Computed values

When a free-standing 2D crystal of InSiTe3 is calculated with DFT-HSE06, the ionization potential is 5.70 eV.
We ran PBEsol+U on a free-standing 2D crystal of VPO5 and found that its ionization potential is 7.64 eV.
We ran rVV10 on a free-standing 2D crystal of CuSe2Cl (P2_1/c, no. 14) (5 layers) and found that its ionization potential is 5.70 eV.
We ran PBEsol+SOC on AgMnO2(100) (C2/m, no. 12) (10.7 Å film) (remark: not the ground state) and found that its ionization potential is 4.65 eV.